Calculated properties

We ran HSE06 on V_Si⁰ (9-fold site) in Ni6HfSi4 (No. 187) (33-atom cell, μi = μi(pure element)) (remark: doubtful: it includes the strain energy of another functional's geometry) and found that its formation energy is 3.12 eV.